Simulation summary

rhombohedral HgZnSeTe (R3m) / PBE / density 6.553 g/cm^3 / ⟨dNN⟩ 2.585 Å / unit cell dimension a 4.398 Å / average distance from the Hg site to its 4 nearest neighbors 2.750 Å
rhombohedral GeSi₄ (R3m), +1% uniaxial strain along [0001] / Tersoff (force field) / strain energy per atom 1.056 meV/atom / σ_uniaxial (tensile > 0) 1.646 GPa
tetragonal HfTiO₄ (I4₁md) / PBEsol / mean atomic volume 11.5 Å³/atom
orthorhombic NiPdGe₂ (Pmn2₁), -4.5% biaxial strain in the (001) plane / PBEsol / mean atomic volume 14.1 Å³/atom